Simulation summary

| compound | symmetry | system | method | remark | density of states within about 0.4 eV of the Fermi level [states/eV per atom] |
|---|---|---|---|---|---|
| Sr2AuAg3Al4 | C222 | Sn substituting for Al (site 2 of 3), 1 in 12 | mBEEF | - | 0.433 |
| Ba2IrBiN | P4/mmm, tetragonal | Sb incorporated on the Ir sublattice (Sb_Ir), substitution level 1/6 | GGA-PBEsol | - | 0.448 |
| InSnSb | F-43m, cubic | - | HSE06 | doubtful | 0.252 |
| SrHf7C8 | P4/mmm, tetragonal | large pair separation | GGA-PBEsol | - | 0.278 |
| Ru2TaNbC3 | P-1 | - | HSEsol | - | 0.282 |
| MgZrPdCu | F-43m, cubic | - | r2SCAN+SOC | - | 0.630 |
| Ba2IrO4 | I4/mmm, tetragonal | neutral O-site vacancy (V_O) (next to 1 Ir), 35 atoms per supercell | vdW-DF-cx | - | 0.425 |
| CaCu2P2 | I4/mmm, tetragonal | - | HSE06 | - | 0.156 |
| Hf2RhAu3 | P4mm, tetragonal | - | GGA-PBEsol | - | 0.444 |
| rock-salt InSe | Fm-3m | - | BEEF-vdW | - | 0.490 |
| AuCu3Zn4 | P4/mmm | - | GGA-PBEsol | - | 0.256 |
| NbTi2Si3C6 | P3m1 | neutral Si vacancy (site 2 of 3), 48-atom cell | HSE12s | - | 0.083 |
| NbRh | P4/mmm, tetragonal | In incorporated on the Nb sublattice (In_Nb), 25% In doping | WC | - | 0.815 |
| YIrSi | Pnma, orthorhombic | - | optB88-vdW | - | 0.455 |
| Ca2BiAs | P4/mmm, tetragonal | Pb incorporated on the Bi sublattice (Pb_Bi), substitution level 1/8 | OFR2 | - | 0.409 |
| TiSnS3Se | Imm2, orthorhombic | - | GGA-PBEsol | - | 0.282 |